Simulation summary

Within PBEsol on rescaled r2SCAN geometries, the substitutional-interstitial Mn-N pair (Mn on the Cu site) in CuAl2 (copper dialuminide) in #140 (modelled in a 96-site supercell of the θ phase) (remark: not checked against measurements; the functionals find different magnetic states; may not be converged with the k-mesh; only an order of magnitude, with no vibrational entropy) is found to have a common logarithm of the equilibrium pair formation constant at 100 °C (pairs over the product of unbound solutes, each normalised per host atom, at infinite dilution) of 2.1 and a common logarithm of the equilibrium pair formation constant at 400 °C (pairs over the product of unbound solutes, each normalised per host atom, at infinite dilution) of 1.8.
Within r²SCAN, interstitial carbon paired with off-centre substitutional fluorine on the molybdenum site in Mo (molybdenum) in #229 (supercell with 108 lattice sites) (remark: not checked against measurements; may include binding to the vacancy beside F; the interaction reaches far, so further shells and periodic images may matter; only an order of magnitude, with no vibrational entropy) is found to have a common logarithm of the equilibrium pair formation constant at 100 °C (pairs over the product of unbound solutes, each normalised per host atom, at infinite dilution) of 20.3 and a common logarithm of the equilibrium pair formation constant at 400 °C (pairs over the product of unbound solutes, each normalised per host atom, at infinite dilution) of 11.0.
The pair of substitutional As on the Si site and off-centre substitutional C on the Ni site in NiSi (nickel monosilicide) in #62 (MnP structure, 96-atom host supercell) was studied in PBEsol on rescaled r2SCAN geometries (remark: not checked against measurements; may include binding to the vacancy beside C; the interaction reaches far, so further shells and periodic images may matter; only an order of magnitude, with no vibrational entropy), where its common logarithm of the equilibrium pair formation constant at 100 °C (pairs over the product of unbound solutes, each normalised per host atom, at infinite dilution) equals 4.0 and its common logarithm of the equilibrium pair formation constant at 400 °C (pairs over the product of unbound solutes, each normalised per host atom, at infinite dilution) equals 2.5.
The substitutional-interstitial Ti-H pair (Ti on the Ir site) in Ir (iridium) in #225 (supercell with 108 lattice sites) was studied in r²SCAN (remark: not checked against measurements; only an order of magnitude, with no vibrational entropy), where its common logarithm of the equilibrium pair formation constant at 100 °C (pairs over the product of unbound solutes, each normalised per host atom, at infinite dilution) equals 3.1 and its common logarithm of the equilibrium pair formation constant at 400 °C (pairs over the product of unbound solutes, each normalised per host atom, at infinite dilution) equals 2.3.
The substitutional-interstitial Co-N pair (Co on the Al site) in Al (aluminum) in #225 (supercell with 108 lattice sites) was studied in PBEsol on rescaled r2SCAN geometries (remark: not checked against measurements; may not be converged with the k-mesh; only an order of magnitude, with no vibrational entropy), where its common logarithm of the equilibrium pair formation constant at 100 °C (pairs over the product of unbound solutes, each normalised per host atom, at infinite dilution) equals 1.4 and its common logarithm of the equilibrium pair formation constant at 400 °C (pairs over the product of unbound solutes, each normalised per host atom, at infinite dilution) equals 1.3.